Computed values

hydroxylated monoclinic HfO<sub>2</sub>(-111) surface (2.3 terminal OH/nm², 2.3 bridging OH/nm²), surface Hf atom (bonded to 6 O, and to Cl of the adsorbate; 1.6 Å below the adsorbate-free surface's top heavy atom; one of 2 alike) beside intact adsorbed TaCl5, adsorbed at a surface density of 0.76 × 10¹⁴ per cm² by PBEsol ΔSCF on r2SCAN+rVV10 geometries (remark: its lab check passed, but had no case like this; a bond of the surface opens; less sure for a transition metal in a compound) => ΔBE(Hf 4f7/2) vs. the substrate peak 0.17 eV